Calculated properties

Task: estimate the PBEsol ΔSCF on r²SCAN+rVV10 geometries result for a surface W atom (bonded to 10 W, and to N, C and Si of the adsorbate; 0.1 Å above the adsorbate-free surface's top heavy atom) beside reacted SiH(NMe2)3 (split into C6H18N3Si (on W) and H (on W)) on adsorbate-free W (110) facet (surface concentration Γ = 0.88 nm⁻²) (remark: its lab check passed, but had no case like this; other products may be lower).
Answer: W 4f7/2 XPS peak position on a Fermi-referenced binding-energy scale calibrated with one measured line 31.43 eV and binding energy offset of the tungsten 4f7/2 photoemission peak from the substrate's own peak 0.03 eV